Computed values

gaseous RuBr3 by PBE0-D3(BJ) => shortest centre–ligand Ru–Br bond length 2.303 Å, d_max(Ru-Br), center to ligand 2.340 Å, central Ru atomic charge from intrinsic atomic orbitals 0.81 e, Bader charge of the central Ru atom 0.96 e